DFT results

According to transition-state theory on rev-vdW-DF2//r²SCAN+rVV10, the reaction [C5H7O2]* + Ru(EtCp)2 → EtCp* + [C5H7O2]Ru(EtCp)* (Ru(EtCp)2 = bis(ethylcyclopentadienyl)ruthenium) at a full inhibitor layer of acetylacetone (enol) (bound by Hacac + OH* → C5H7O2* + H2O; 3.1 per nm²), less one molecule per cell, on a-Ta2O5 with an OH site density of 4.7 sites/nm² (A = 1.27 nm², P = 10 Pa) (remark: not checked against measurements; a lower path may exist; from a constrained structure, not a true saddle; one patch of a glass that a learned potential made; the constraint may raise the top; the product can fall back, so it assumes a further step that takes 1 s; the slab has a lower form; with estimated vibrations) has a log10 of the net rate per site in s⁻¹, ignoring competing reactions (150 °C) of -43.0, a log10 of the net rate per site in s⁻¹, ignoring competing reactions (250 °C) of -35.4 and a log10 of the net rate per site in s⁻¹, ignoring competing reactions (350 °C) of -31.8.

According to transition-state theory on r²SCAN+rVV10, the reaction CF3COOH → C2HO2F3(CH3)* (in which the surface's Si-C bond parts, with what it took from the surface in brackets) on methylated amorphous SiO2 with 2.8 × 10¹⁴ Si-CH3/cm² and 1.4 × 10¹⁴ OH/cm² (SiOCH model) (A = 1.45 nm², P = 10 Pa) (remark: this method missed its lab check on sticking probabilities; one patch of a glass that a learned potential made; the slab may have a lower form; with estimated vibrations) has a log10 of the net rate per site in s⁻¹, ignoring competing reactions (150 °C) of -24.2, a log10 of the net rate per site in s⁻¹, ignoring competing reactions (250 °C) of -19.9, a log10 of the net rate per site in s⁻¹, ignoring competing reactions (350 °C) of -16.8 and a log10 of the net rate per site in s⁻¹, ignoring competing reactions (450 °C) of -14.7.

According to transition-state theory on HSE06-D3(BJ)//r²SCAN+rVV10, the reaction HfCl4 → HfCl3* + Cl* at a full inhibitor layer of benzenethiol (bound by PhSH + OH* → C6H5S* + H2O; 4.2 per nm²) on a-HfO2 with an OH site density of 6.7 sites/nm² (A = 1.19 nm², P = 10 Pa) (remark: not checked against measurements; one patch of a glass that a learned potential made; the product can fall back, so it assumes a further step that takes 1 s; with estimated vibrations) has a log10 of the net rate per site in s⁻¹, ignoring competing reactions (150 °C) of -13.8, a log10 of the net rate per site in s⁻¹, ignoring competing reactions (250 °C) of -13.7 and a log10 of the net rate per site in s⁻¹, ignoring competing reactions (350 °C) of -13.7.

At the transition-state theory on r²SCAN+rVV10 level, the reaction [C8H17S]* + Mo(CO)6 → [C8H17S]Mo(CO)5* + CO at a full inhibitor layer of 1-octanethiol (bound by OctSH + OH* → C8H17S* + H2O; 4.5 per nm²), less one molecule per cell, on a-Al2O3 with an OH site density of 7.2 sites/nm² (A = 1.11 nm², P = 10 Pa) (remark: not checked against measurements; an unconfirmed saddle; one patch of a glass that a learned potential made; the slab has a lower form; with estimated vibrations) shows a log10 of the net rate per site in s⁻¹, ignoring competing reactions (150 °C) of -25.5, a log10 of the net rate per site in s⁻¹, ignoring competing reactions (250 °C) of -20.7 and a log10 of the net rate per site in s⁻¹, ignoring competing reactions (350 °C) of -17.4.

At the transition-state theory on rev-vdW-DF2//r²SCAN+rVV10 level, the reaction O-H* + HfCl4 → O-HfCl3* + HCl at a full inhibitor layer of 3-hexyne (bound by hexyne + H* → C6H11*; 2.7 per nm²) on a-MoO3 surface (4.1 OH nm⁻²) representing the native oxide of molybdenum (A = 1.46 nm², P = 10 Pa) (remark: not checked against measurements; from a constrained structure, not a true saddle; one patch of a glass that a learned potential made; the products lie above the transition state; with estimated vibrations) shows a log10 of the net rate per site in s⁻¹, ignoring competing reactions (150 °C) of -4.1, a log10 of the net rate per site in s⁻¹, ignoring competing reactions (250 °C) of -2.8 and a log10 of the net rate per site in s⁻¹, ignoring competing reactions (350 °C) of -2.0.

At the transition-state theory on rev-vdW-DF2//r²SCAN+rVV10 level, the reaction Ru(tmm)(CO)3 → Ru(tmm)(CO)2* + CO* (Ru(tmm)(CO)3 = tricarbonyl(trimethylenemethane)ruthenium) at a full inhibitor layer of butylphosphonic acid (bound by BuPO3H2 → PC4H10O3* + ½ H2; 5.4 per nm²) on W(110) (clean surface) (A = 1.48 nm², P = 10 Pa) (remark: not checked against measurements; from a constrained structure, not a true saddle; the final products' energy is unknown; the inhibitors move aside, over an unknown barrier; with estimated vibrations) shows a log10 of the net rate per site in s⁻¹, ignoring competing reactions (150 °C) of -100.5, a log10 of the net rate per site in s⁻¹, ignoring competing reactions (250 °C) of -81.9 and a log10 of the net rate per site in s⁻¹, ignoring competing reactions (350 °C) of -69.3.

According to transition-state theory on optB88-vdW//r²SCAN+rVV10, the reaction [C2H3O2]* + HfCl4 → Cl* + [C2H3O2]HfCl3* at a full inhibitor layer of acetic acid (bound by AcOH + OH* → C2H3O2* + H2O; 3.8 per nm²), less one molecule per cell, on disordered RuO2 layer on Ru(0001), with 3.8 OH per nm² (a model of ruthenium's native oxide) (1.57 nm² cell, gas at 10 Pa) (remark: not checked against measurements; its electronic state is in doubt; one patch of a glass that a learned potential made; the product can fall back, so it assumes a further step that takes 1 s; the reference layer relaxed to a lower form; with estimated vibrations) has a log10 of the net rate per site in s⁻¹, ignoring competing reactions (150 °C) of -1.7, a log10 of the net rate per site in s⁻¹, ignoring competing reactions (250 °C) of -1.4 and a log10 of the net rate per site in s⁻¹, ignoring competing reactions (350 °C) of -2.8.

According to transition-state theory on r²SCAN+rVV10, the reaction C2H3O2* → C2H3O* + O* at a full inhibitor layer of acetic acid (bound by AcOH → C2H3O2* + ½ H2; 7.6 per nm²) on Ru(0001) (clean surface) (simulation cell cross-section 1.57 nm²) (remark: this method missed its lab check on layers' densities and losses; faster ways of decomposing weren't searched; other bonds change too; the product can fall back, so it assumes a further step that takes 1 s; the products may lie far above their lowest places) has a log10 of the net rate per site in s⁻¹, ignoring competing reactions (150 °C) of -24.7, a log10 of the net rate per site in s⁻¹, ignoring competing reactions (250 °C) of -20.0, a log10 of the net rate per site in s⁻¹, ignoring competing reactions (350 °C) of -16.8 and a log10 of the net rate per site in s⁻¹, ignoring competing reactions (450 °C) of -14.4.

At the transition-state theory on rev-vdW-DF2//r²SCAN+rVV10 level, the reaction Ru(chd)(CO)3 → Ru(chd)(CO)2* + CO* (Ru(chd)(CO)3 = tricarbonyl(1,3-cyclohexadiene)ruthenium) at a full inhibitor layer of butylphosphonic acid (bound by BuPO3H2 → PC4H10O3* + ½ H2; 5.6 per nm²) on clean TiN(100) surface (A = 1.78 nm², P = 10 Pa) (remark: not checked against measurements; a surface atom is drawn up, over an unknown barrier; from a constrained structure, not a true saddle; its electronic state is in doubt; the final products' energy is unknown; with estimated vibrations) shows a log10 of the net rate per site in s⁻¹, ignoring competing reactions (150 °C) of -107.8, a log10 of the net rate per site in s⁻¹, ignoring competing reactions (250 °C) of -87.7 and a log10 of the net rate per site in s⁻¹, ignoring competing reactions (350 °C) of -74.1.

At the transition-state theory on r²SCAN+rVV10 level, the reaction [C6H4N3]* + Hf(NMe2)4 → NMe2* + [C6H4N3]Hf(NMe2)3* (Hf(NMe2)4 = tetrakis(dimethylamido)hafnium) at a full inhibitor layer of benzotriazole (bound by benzotriazole → C6H4N3* + ½ H2; 4.7 per nm²), less one molecule per cell, on bare Cu(111) (1.48 nm² cell, gas at 10 Pa) (remark: not checked against measurements; an unconfirmed saddle; the product can fall back, so it assumes a further step that takes 1 s; with estimated vibrations) shows a log10 of the net rate per site in s⁻¹, ignoring competing reactions (150 °C) of -27.0, a log10 of the net rate per site in s⁻¹, ignoring competing reactions (250 °C) of -25.4 and a log10 of the net rate per site in s⁻¹, ignoring competing reactions (350 °C) of -24.2.

According to transition-state theory on HSE06-D3(BJ)//r²SCAN+rVV10, the reaction [C4H9O3P]H* + Hf(NMe2)4 → [C4H9O3P]Hf(NMe2)3* + HNMe2 (Hf(NMe2)4 = tetrakis(dimethylamido)hafnium) at a full inhibitor layer of butylphosphonic acid (bound by BuPO3H2 + H* → PC4H10O3* + H2; 5.1 per nm²), less one molecule per cell, on Si(100)-2×1:H, with a single H on every dimer atom (A = 1.18 nm², P = 10 Pa) (remark: not checked against measurements; with estimated vibrations) has a log10 of the net rate per site in s⁻¹, ignoring competing reactions (150 °C) of -16.6, a log10 of the net rate per site in s⁻¹, ignoring competing reactions (250 °C) of -14.6 and a log10 of the net rate per site in s⁻¹, ignoring competing reactions (350 °C) of -13.2.

According to transition-state theory on rev-vdW-DF2//r²SCAN+rVV10, the reaction butanal → C4H7O* + H* (by C-H scission) on W native oxide, modeled as a-WO3 with 4.1 OH/nm² (A = 1.46 nm², P = 10 Pa) (remark: this method missed its lab check on sticking probabilities; a higher saddle may lie on the way; an unconfirmed saddle; its electronic state is in doubt; one patch of a glass that a learned potential made; the product can fall back, so it assumes a further step that takes 1 s; with estimated vibrations) has a log10 of the net rate per site in s⁻¹, ignoring competing reactions (150 °C) of -18.2, a log10 of the net rate per site in s⁻¹, ignoring competing reactions (250 °C) of -15.1, a log10 of the net rate per site in s⁻¹, ignoring competing reactions (350 °C) of -14.4 and a log10 of the net rate per site in s⁻¹, ignoring competing reactions (450 °C) of -14.4.

According to transition-state theory on rev-vdW-DF2//r²SCAN+rVV10, the reaction O-[C3H9Si]* + MoCl5 → O-MoCl4* + [C3H9Si]Cl at a full inhibitor layer of (dimethylamino)trimethylsilane (bound by SiMe3(NMe2) + H* → SiC3H9* + C2H7N; 2.8 per nm²) on native copper oxide modeled as Cu2O(100) with 5.6 bridging OH nm⁻² (A = 1.43 nm², P = 10 Pa) (remark: not checked against measurements; an unconfirmed saddle; its electronic state is in doubt; the adsorbed precursor is ionized, so this holds only at about one per cell; with estimated vibrations) has a log10 of the net rate per site in s⁻¹, ignoring competing reactions (250 °C) of -21.6, a log10 of the net rate per site in s⁻¹, ignoring competing reactions (400 °C) of -16.7 and a log10 of the net rate per site in s⁻¹, ignoring competing reactions (550 °C) of -13.6.

At the transition-state theory on r²SCAN+rVV10 level, the reaction N-H* + HfCl4 → N-HfCl3* + HCl at a full inhibitor layer of methanesulfonic acid (bound by MeSO3H + NH2* → CH3SO3* + NH3; 3.4 per nm²) on amorphous Si3N4, surface groups: 4.3 NH2/nm² + 4.3 NH/nm² (A = 1.16 nm², P = 10 Pa) (remark: not checked against measurements; its edge-sharing tetrahedra may be unusually reactive; one patch of a glass that a learned potential made; the slab has a lower form; with estimated vibrations) shows a log10 of the net rate per site in s⁻¹, ignoring competing reactions (150 °C) of -13.1, a log10 of the net rate per site in s⁻¹, ignoring competing reactions (250 °C) of -8.3 and a log10 of the net rate per site in s⁻¹, ignoring competing reactions (350 °C) of -6.7.

According to transition-state theory on optB88-vdW//r²SCAN+rVV10, the reaction Hacac → C5H7O2* + H* (by C-H scission, with further changes of bonds; Hacac = acetylacetone (enol)) on Pt(111) (clean surface) (A = 1.07 nm², P = 10 Pa) (remark: r2SCAN+rVV10 missed its lab check on sticking probabilities; assumes that the H is carried off; its electronic state is in doubt; other bonds change too; with estimated vibrations) has a log10 of the net rate per site in s⁻¹, ignoring competing reactions (150 °C) of 2.9, a log10 of the net rate per site in s⁻¹, ignoring competing reactions (250 °C) of 2.1, a log10 of the net rate per site in s⁻¹, ignoring competing reactions (350 °C) of 1.5 and a log10 of the net rate per site in s⁻¹, ignoring competing reactions (450 °C) of 1.2.

According to transition-state theory on optB88-vdW//r²SCAN+rVV10, the reaction O-H* + Hf(OtBu)4 → O-Hf(OtBu)3* + tBuOH (Hf(OtBu)4 = tetrakis(tert-butoxo)hafnium) on hydroxylated ZrO2(-111) in the monoclinic phase, with 4.5 bridging OH/nm² (A = 1.33 nm², P = 10 Pa) (remark: r2SCAN+rVV10 missed its lab check on sticking probabilities; includes a rearrangement of the surface) has a log10 of the net rate per site in s⁻¹, ignoring competing reactions (150 °C) of 4.1, a log10 of the net rate per site in s⁻¹, ignoring competing reactions (250 °C) of 4.0, a log10 of the net rate per site in s⁻¹, ignoring competing reactions (350 °C) of 4.0 and a log10 of the net rate per site in s⁻¹, ignoring competing reactions (450 °C) of 4.0.

At the transition-state theory on ωB97M-V//r²SCAN+rVV10 level, the reaction O-H* + MoO2Cl2 → O-MoO2Cl* + HCl at a full inhibitor layer of butanethiol (bound by BuSH + OH* → C4H9S* + H2O; 2.7 per nm²) on amorphous TiO2 with 4.1 OH per nm² (1.46 nm² cell, gas at 10 Pa) (remark: not checked against measurements; an unconfirmed saddle; one patch of a glass that a learned potential made; other bonds change too; the separated products may be too high; with estimated vibrations) shows a log10 of the net rate per site in s⁻¹, ignoring competing reactions (250 °C) of 4.1, a log10 of the net rate per site in s⁻¹, ignoring competing reactions (400 °C) of 3.5 and a log10 of the net rate per site in s⁻¹, ignoring competing reactions (550 °C) of 2.8.

According to transition-state theory on ωB97M-V//r²SCAN+rVV10, the reaction aniline → NHPh* + H* (by N-H scission, opening one of the surface's Si-N bonds) on amorphous Si2N2O slab bearing NH2 (1.7 nm⁻²), OH (3.4 nm⁻²) and NH (3.4 nm⁻²) (A = 1.18 nm², P = 10 Pa) (remark: r2SCAN+rVV10 missed its lab check on sticking probabilities; its edge-sharing tetrahedra may be unusually reactive; one patch of a glass that a learned potential made; the product can fall back, so it assumes a further step that takes 1 s; the slab has a lower form; with estimated vibrations) has a log10 of the net rate per site in s⁻¹, ignoring competing reactions (150 °C) of -12.7, a log10 of the net rate per site in s⁻¹, ignoring competing reactions (250 °C) of -10.5, a log10 of the net rate per site in s⁻¹, ignoring competing reactions (350 °C) of -9.0 and a log10 of the net rate per site in s⁻¹, ignoring competing reactions (450 °C) of -8.3.

According to transition-state theory on r²SCAN+rVV10, the reaction IiPr → C9H15N2* + H* (by C-H scission; IiPr = 1,3-diisopropylimidazol-2-ylidene) on Mo(110) (clean surface) (A = 1.12 nm², P = 10 Pa) (remark: this method missed its lab check on sticking probabilities; assumes that the H is carried off) has a log10 of the net rate per site in s⁻¹, ignoring competing reactions (150 °C) of 4.2, a log10 of the net rate per site in s⁻¹, ignoring competing reactions (250 °C) of 4.3, a log10 of the net rate per site in s⁻¹, ignoring competing reactions (350 °C) of 4.2 and a log10 of the net rate per site in s⁻¹, ignoring competing reactions (450 °C) of 4.2.